DFT results

According to PET-OMat-S (machine-learned potential), Mn substituting for Ge in Cd2GeAs4 (space group Pnma) (1 in 4) has a substitution energy of 1.00 eV. According to HISS, Hf$_{3}$UN$_{4}$ (space group Pm$\bar{3}$m) has a bulk modulus of 281 GPa. At the r2SCAN meta-GGA level, a Zr dopant on a Sc site in Sc$_{2}$Hf$_{2}$Co$_{3}$ (space group R$\bar{3}$m) (substitution level 1/8) shows a lattice constant a of 4.406 Å, a lattice constant c of 21.12 Å, a mean distance from the doped site to its 7 nearest neighbours of 2.674 Å and a change in volume per atom of 0.440 %. At the HSE03 level, the (010) surface of Pb4SnSTe4 (space group Cm) (6.9 Å film) shows an ionization energy of 4.46 eV. According to DFT (PBEsol), a neutral Sn vacancy (14-fold site) in AuSn3 (space group C2) (32-atom cell) has a density of states within about 0.4 eV of the Fermi level of 0.433 states/eV per atom. According to HSE06 hybrid DFT, a neutral F vacancy in AgVF6 (space group R-3) (32-atom cell, from the pure elements) (remark: doubtful: it includes the strain energy of another functional's geometry) has a formation energy of 1.89 eV. At the HISS level, the (100) surface of Pd3In2As (space group Cmc21) (11.6 Å film) shows a computed band gap of 0.00 eV. According to r2SCAN meta-GGA, the (001) surface of ScAgTe2 (space group P-421m) (13.7 Å film) has an ionization energy of 5.29 eV.